r²SCAN+rVV10//rev-vdW-DF2 gives the surface reaction Zn(C2H5)(ads) + RuCl4(ads) → Zn(C2H5)Cl(ads) + RuCl3(ads) on Ru(0001) (remark: the same calculation in rev-vdW-DF2 missed its lab check; DFT didn't follow the whole path; a reactant or product has no intact minimum) an activation barrier from the separately adsorbed reactants of 3.11 eV.
RPBE//rev-vdW-DF2 gives the reaction of adsorbed cyclo[C(CHCH)CCHCHCH] with adsorbed O to adsorbed cyclo[C(CCH)CCHCHCH] and OH on Ir(211) an activation barrier from the separately adsorbed reactants of 1.72 eV.
optB88-vdW//rev-vdW-DF2 predicts that the reaction CH2CCCCH* + O* → CHCCCCH* + OH* on the Mo(110) surface (remark: the same calculation in rev-vdW-DF2 missed its lab check) has an activation barrier from the separately adsorbed reactants of 1.64 eV.
optB88-vdW//rev-vdW-DF2 predicts that the reaction of adsorbed cyclo[CCCH2CH2CHCHCHCH2] with adsorbed O to adsorbed cyclo[CCCH2CH2CCHCHCH2] and OH on Rh(211) (remark: the same calculation in rev-vdW-DF2 missed its lab check) has an activation barrier from the separately adsorbed reactants of 1.80 eV.